*CH3CH(CH3)OH → *CH3CH(CH2)OH + *H on CH2CHCH2*-precovered Ru(0001), 2.9 CH2CHCH2* nm⁻², 1.02 nm² cell / RPBE//rev-vdW-DF2 (remark: the reactant is unbound in this method, so this means little) / activation barrier from the adsorbed reactant 1.22 eV
reaction AlH(CH3)2* → AlH(CH3)* + CH3* on Al-terminated γ-TiAl(110) precovered with 8.8 Cl per nm², 1.37 nm² cell / RPBE//rev-vdW-DF2 (remark: the surface itself rearranges; the layer rearranges into a lower form than its reference; it may split as it lands; the layer has a lower arrangement that the search missed; counts from the reactant's rearranged layer; the top may be too high, as its layer is in a higher form than the reactant's; the search may have missed a lower arrangement of the layer; may include a further rebuilding of the surface; the layer is metastable) / activation barrier from the adsorbed reactant 1.25 eV
the reaction Co(CO)3(NO)* → Co(CO)3* + NO* on Co/Si-terminated CoSi(100) precovered with 3.4 CO per nm², 1.17 nm² cell / optB88-vdW//rev-vdW-DF2 (remark: the same calculation in rev-vdW-DF2 missed its lab check on clean surfaces' barriers; an adsorbed state may be short-lived; it may split as it lands; the barrier may be too high, as the path starts above the reactants' lowest state) / activation barrier from the adsorbed reactant 0.52 eV
surface reaction cyclo[C(CCH2)CHCHCHCH](ads) → cyclo[C(CCH2)CCHCHCH](ads) + H(ads) on CoSi2(110) with mixed Co/Si termination / r2SCAN+rVV10//rev-vdW-DF2 (remark: the same calculation in rev-vdW-DF2 missed its lab check) / activation barrier from the adsorbed reactant 0.68 eV / energy of the transition state relative to the gas-phase reactant -2.72 eV
the reaction cyclo[C(CH3)(CHC(CH3)(O))OSi]* → SiOC(CH3)(CHC(CH3)(O))* on Rh(100) / RPBE//rev-vdW-DF2 (remark: further bonds break past the saddle) / activation barrier from the adsorbed reactant 1.34 eV
the reaction SiH4* → SiH3* + H* on Si-terminated tetragonal MoSi2(112) precovered with 4.8 Cl per nm², 1.24 nm² cell / optB88-vdW//rev-vdW-DF2 (remark: the same calculation in rev-vdW-DF2 missed its lab check on clean surfaces' barriers; the saddle has no imaginary mode on a rigid slab) / activation barrier from the adsorbed reactant 0.40 eV / energy of the transition state less that on the clean surface, both relative to the gas -0.16 eV
reaction Hf(CpH)(NH2)Cl* → Hf(NH2)Cl* + CpH* on Hf/N-terminated HfN(100) / RPBE//rev-vdW-DF2 (remark: the barrier may be too low, as DFT didn't follow the whole path) / activation barrier from the adsorbed reactant 1.65 eV
PCH3* → CH3* + P*, Al/Cu-terminated θ-CuAl2(101) / optB88-vdW//rev-vdW-DF2 (remark: the same calculation in rev-vdW-DF2 missed its lab check) / activation barrier from the adsorbed reactant 1.15 eV